* K2ThI5Br (Cm): PET-OMat-S+D3(BJ) (machine-learned potential) highest zone-centre vibration of the computed cell 170.1 cm⁻¹
* Tl2PtBr5Cl (I4mm): DFT (PBEsol) highest zone-centre vibration of the computed cell 318.3 cm⁻¹
* SnPbGe2CSi3 (Pm): HSE06 hybrid DFT highest zone-centre vibration of the computed cell 891.0 cm⁻¹
* Hf2TiSeS5 (Cm): rVV10 highest zone-centre vibration of the computed cell 327.4 cm⁻¹
* V2MoZn (Immm): MACE-MPA-0 (machine-learned potential) highest zone-centre vibration of the computed cell 195.9 cm⁻¹
* KTlIn2F4 (Pm): PET-MAD-S 1.6 (machine-learned potential) highest zone-centre vibration of the computed cell 284.9 cm⁻¹
* OsSe2 (Pa-3): r2SCAN meta-GGA highest zone-centre vibration of the computed cell 272.2 cm⁻¹, Poisson's ratio (Hill average) 0.223, longitudinal speed of sound in a polycrystal 5.535 km/s, transverse speed of sound in a polycrystal 3.307 km/s, elastic Debye temperature 417.1 K
* AuCrS2 (R-3m), +2% biaxial strain in the (10-10) plane, other dimensions held: HSE06 hybrid DFT highest zone-centre vibration of the computed cell 415.2 cm⁻¹, largest spin moment on one atom 3.009 μB, energy relative to the unstrained cell 12.67 meV/atom, mean in-plane stress, positive in tension 4.974 GPa
* Ir4Se3SF4 (R3m): HSE06+D3 highest zone-centre vibration of the computed cell 425.9 cm⁻¹, energy of mixing from IrSF and IrSeF in the R3m structure 0.056 meV/atom
* Cs2KLaI6 (Fm-3m): r2SCAN meta-GGA highest zone-centre vibration of the computed cell 147.4 cm⁻¹
* ordered Si0.5Sn0.125Ge0.375 (P1): GFN1-xTB (tight binding) highest zone-centre vibration of the computed cell 455.2 cm⁻¹, energy of mixing from SiGe and SiSn in the C2/c structure -71.08 meV/atom
* Ba2Ca2Au4AsP3 (Cm): r2SCAN meta-GGA highest zone-centre vibration of the computed cell 286.1 cm⁻¹, energy of mixing from BaCaAu2As2 and BaCaAu2P2 in the P-3m1 structure 1.734 meV/atom